- MoSF⁻(g) → MoS⁻(g) + F(g): ωB97M-V//ωB97X-D3(BJ) (remark: not checked against measurements; a ground state's spin is unsure) dissociation energy at 0 K 5.82 eV